formula; symmetry; case; method; remark; result
Pd2Te2I; No. 65; -; r2SCAN+rVV10; -; total magnetic moment per atom 0.00 μ_B/atom
ScMoC2; No. 160; -; r2SCAN; -; "D_calc 6.04 g/cm3; ΔE vs. competing phases 169 meV per atom; cohesive energy per atom 6.51 eV atom⁻¹; DOS at the Fermi level 0.58 per eV per atom"
Na2Ca6N3; R-3m; -; r2SCAN; -; volume 26.1 A^3/atom
LiBiO2; Pccm; start: r²SCAN; G0W0 from r2SCAN; -; "G0W0-corrected r2SCAN minimum direct band gap 3.71 eV; lowest direct bandgap relative to the fundamental bandgap (one-shot GW from r2SCAN) 0.07 eV"
AgCdI3; No. 148; -; HSE06; -; total magnetic moment per atom 0.00 μ_B/atom
Fe3SiH; No. 221; -; r2SCAN; -; total magnetic moment per atom 1.50 μ_B/atom
NbAsP; No. 12; -; r2SCAN; -; volume 17.2 A^3/atom
Li7TiSi; No. 156; -; r2SCAN; the magnetic order is undecided; "maximum magnetic moment on an individual atom 1.33 Bohr magnetons; volume magnetization μ_0M 0.14 T; absolute DOS spin polarization at E_F 26 %; energy of the lowest non-ferromagnetic order relative to the ferromagnetic state 2 meV per magnetic atom"